GGA-PBE predicts that Cd2 F1 H3 (space group Pn3̄m) (remark: doubtful: it includes the strain energy of another functional's geometry) has an energy of mixing from CdF2 and CdH2 in the Fm-3m structure of -4.709 meV/atom.